compound & space group & system & method & remark & result & experiment \\
\hline
SnSiGe$_2$ & R3m & In$_{\mathrm{Sn}}$, site fraction 1/7 & PET-OMat-S (machine-learned potential) & - & energy of substitution 0.31 eV & - \\
Hf$_2$ZrSi$_3$N$_8$ & P1 & - & PET-OMat-S (machine-learned potential) & - & Hill-averaged shear modulus G$_H$ 76.03 GPa; modulus of elasticity (Hill average) 196.5 GPa; highest Gamma-point phonon wavenumber of the calculated cell 897.4 cm⁻¹; formation energy referenced to the R3 phases of Hf$_3$Si$_3$N$_8$ and Zr$_3$Si$_3$N$_8$ 0.228 meV/atom; VRH Poisson's ratio 0.292; polycrystalline longitudinal elastic wave velocity v$_l$ 6.351 km/s & - \\
rhombohedral Bi$_2$Se$_3$ & - & nanosheet, layer count 1 & PBE+D3(BJ) & - & cleavage energy E$_{cl}$ 0.40 J/m^2 & - \\
SnPtS$_4$ & C2/m & - & rev-vdW-DF2 & - & a-axis length 12.69 Å; unit-cell edge length b 3.629 Å; lattice parameter c 6.282 Å; density 5.803 g cm⁻³; nearest-neighbor distance averaged over all atoms 2.437 Å; lattice parameter β (conventional cell) 119.0 ° & - \\
HfS$_2$ & - & nanosheet & r²SCAN & - & a-axis length 3.639 Å; nearest-neighbor distance averaged over all atoms 2.541 Å; vertical height h between the lowest and highest atoms 2.858 Å; avg. distance from S to its 3 NNs 2.541 Å & - \\
WHfO4 & Pmn21 & - & r²SCAN & doubtful: it includes the strain energy of another functional's geometry & E$_{form}$ -2.73 eV/atom & - \\
hexagonal NbB$_2$ & - & (11$\bar{2}$0) surface, film 7.7 angstroms in thickness & WC & - & work function 4.60 eV & NbB2 (P6/mmm): work function 4.07 eV (298 K) \\
SiSn & P$\bar{6}$m2 & (0001) surface, H-capped slab of thickness 20.9 Å & WC & doubtful: the gap is so narrow that the bands may be crossed or inverted & calculated bandgap energy 0.14 eV & - \\
B20 OsSi & - & (001) surface, film 4.8 angstroms in thickness & LAK & - & work function 4.95 eV & - \\
TiN & - & (110) surface, film 6.0 angstroms in thickness & WC & doubtful: it includes the strain energy of another functional's geometry & surface energy per unit area 3.13 J/m^2 & - \\
NiMg & Pm-3m & Au substituting for Ni, 1 in 16 & r²SCAN+rVV10 & - & electronic density of states near the Fermi level (within about 0.4 eV) 0.468 states/eV per atom & - \\
TaPO$_5$ & P4/nmm & - & PBE & - & Hill-averaged shear modulus G$_H$ 66.11 GPa; modulus of elasticity (Hill average) 167.4 GPa; elastic stiffness constant C$_{11}$ 335.3 GPa; elastic stiffness constant C$_{12}$ 54.22 GPa; elastic stiffness constant C$_{13}$ 65.30 GPa; elastic stiffness constant C$_{33}$ 130.7 GPa & - \\
W2Mo2Se3Te5 & P3m1 & Sb substituting for Te (site 4 of 5), 1 in 15 & rev-vdW-DF2 & - & a-axis length 3.436 Å; lattice parameter c 27.46 Å; average distance from the impurity site to the 3 nearest atoms 2.793 Å; relative variation of the volume per atom -0.313 % & - \\
Ru$_2$Pt & Immm & (010) surface, film 7.6 angstroms in thickness & BLYP & doubtful: it includes the strain energy of another functional's geometry & surface energy per unit area 2.19 J/m^2 & - \\
WMoTe$_2$Se$_2$ & Pm & - & PET-OMAD-S+D3(BJ) (machine-learned potential) & - & E$_{form}$ -0.38 eV/atom & - \\
Fe$_2$Pt$_3$Ni & P2/m & - & SevenNet-0 (machine-learned potential) & - & K$_0$ 172 GPa & - \\